compound	case	method	remark	result
unsupported 6-cation-layer (010) slab cleaved from ferroelectric o-ZrO2 (Pca21)	polar along c, each face carrying 3 H2O per 27 Å² surface cell	r²SCAN+rVV10	this method missed its lab check	surface energy (mean of both faces, relative to the crystal and free H2O at 0 K) -0.54 J/m²; energy change from the bare film (per H2O taken up, negative if favorable) -1.469 eV
unsupported (100) nanosheet comprising 12 cationic layers of antipolar Pbca-HfO2	10.0 x 5.2 x 5.0 Å reference cell for hkl, uncovered surfaces	LDA on r²SCAN+rVV10 geometries	not checked against measurements	surface energy (mean of both faces) 2.16 J/m²; energy relative to the bulk monoclinic (P21/c) phase 324.8 meV per cation; energy of the crystal that it was cut from relative to the bulk monoclinic (P21/c) phase 28.9 meV per cation; magnitude of the difference between its faces' vacuum levels 0.00 eV